First-principles data

Calculations on C2H6Cl5TaTe in Cmc21 (+5.4% shear strain between [010] and [001]) with HSE06+D3 yield a calculated band gap of 2.80 eV.

With CHGNet 0.3.0 (machine-learned potential), we obtain for TiWO4 in No. 12 (remark: without LO-TO splitting) a top optical phonon of 617 cm⁻¹.

Calculations on Fe2Te3O12 in No. 14 with HISS (remark: not the ground state) yield a net moment of 0.59 μB per atom.

Calculations on Cu2HfSSe2 in No. 12 with GGA-PBEsol yield a volume of 19.5 Å³ per atom.